Formula  Case  Functional  Remark  Result
added La atom in a-CaMgSi$_{2}$O$_{6}$  mean over cells' lowest sites  DFT (r2SCAN)  not checked against measurements; a learned potential made the glass  (+1/+3) charge transition level above the VBM 3.16 eV
wurtzite ZnO  Li-Li pair (Li$_{Zn}$–Li$_{i}$), charge 0, Cs symmetry, local vibrational mode: the 5th highest of 8, shared by the defect's Li and Li, in a phonon gap  DFT (r2SCAN)  the structure may be metastable in r2SCAN  angle of the mode eigenvector to the c axis at the defect lithium atom lying closer to its nearest oxygen neighbour 90 deg